rev-vdW-DF2 gives a bilayer of GaSe-type Ga2SSe (S-Ga-Ga-Se from the bottom) on H-MoTe2 in AbA CaaC stacking (stacking written from the bottom layer up, anion sites capitalized, lattice mismatch fully accommodated by strain) (remark: not checked against measurements; sensitive to the choice of valence shells) an energy relative to AbA BccB stacking of 13.17 meV per unit cell and a spacing of the atomic planes bounding the van der Waals gap of 3.344 angstrom.